Calculations on the (100) face of tetragonal CeSiO4 (#141) (10.5 Å slab) with r2SCAN yield an electron affinity χ of 5.8 eV. With MACE-MPA-0 (machine-learned potential), we obtain for cubic Fe3GaN4 (#215) a bulk modulus B of 62 GPa.